Ga2BiSbO8 (Immm) | r2SCAN | aggregate shear-wave velocity VS: 3.608 km/s | θD from elastic constants: 534.5 K
MnNi2Li (#225) | PBEsol (remark: doubtful) | D(E) averaged from about 0.2 eV below to about 0.2 eV above EF: 0.363 states/eV per atom
ScCuS2O8 (#12) | r2SCAN | atomic volume: 14.1 A^3/atom
Ca4As2HBr (R3m), R3m order with 30% unlike pairs | BEEF-vdW (remark: doubtful: it includes the strain energy of another functional's geometry) | E − E(R-3m order, 40% unlike pairs): 106.9 meV per atom